compound & space group & case & theory & result \\
\hline
monoclinic TaWGe2Si2 & C2 & - & r²SCAN & mean Ta-site bond distance (CN = 14) 2.903 Å \\
rock-salt HfN & Fm-3m & (001)-plane biaxial strain: -3% & LDA & mean density of states in a window of roughly ±0.2 eV centred on EF 0.277 states/eV per atom; Fermi velocity averaged over the Fermi surface 11.46 10⁵ m/s; strain energy 54.53 meV/atom; ⟨σ∥⟩ (tension positive) -28.12 GPa \\
orthorhombic ordered Sn0.75Si0.25O2 & Cmmm & 15 GPa & AM05 & conduction-band effective mass 0.25 m_e \\
cubic RbGaO2 & Fd-3m & - & r²SCAN & conduction-band effective mass 0.33 m_e \\